| Compound | Symmetry | Theory | Density [g/cm³] | Energy above competing phases [meV/atom] | Cohesive energy [eV/atom] |
|---|---|---|---|---|---|
| triclinic Ge$_{2}$SeS | P$\bar{1}$, triclinic | r2SCAN+rVV10 | 4.74 | 30 | 3.72 |